- methylated amorphous SiO2 with 2.8 Si-CH3/nm² and 1.4 OH/nm² (model of SiOCH), reaction O-H* + WCl5 → O-WCl4* + HCl, 1.45 nm² surface unit cell, gas-phase pressure of 10 Pa: transition-state theory on optB88-vdW//r2SCAN+rVV10 (remark: r2SCAN+rVV10 missed its lab check on sticking probabilities; one patch of a glass that a learned potential made; the slab may have a lower form) log10 of the site-normalized net reaction rate in s⁻¹ at 150 °C, with competing channels neglected 3.5, log10 of the site-normalized net reaction rate in s⁻¹ at 250 °C, with competing channels neglected 2.6, log10 of the site-normalized net reaction rate in s⁻¹ at 350 °C, with competing channels neglected 2.0, log10 of the site-normalized net reaction rate in s⁻¹ at 450 °C, with competing channels neglected 1.6
- low-density amorphous InGaZnO4 (4.75 g/cm³), O atom (neighbours Ga at 1.83 Å (which has 4 O), In at 2.08 Å (5 O), Zn at 2.29 Å (5 O); 3.76 Å from the defect) at an O vacancy holding one H (charge -1; as H on metal; the missing O was bonded to 3 In; nearest metals In at 2.0 Å, In at 2.6 Å, In at 2.9 Å, Zn at 3.1 Å and In at 3.6 Å): r2SCAN (remark: not checked against measurements; a learned potential made the glass; metals trap two of the electrons, and in HSE06 such forms are almost never as stable as charge +1; without the cell's charged background, about 0.2 eV higher per unit of positive charge; with the core hole its sign may differ) O 1s XPS binding energy shift (initial-state approximation) referenced to the mean of all O sites in the defect-free film -0.65 eV, O 1s binding energy shift without final-state effects, relative to the same atom in the absence of the defect -0.72 eV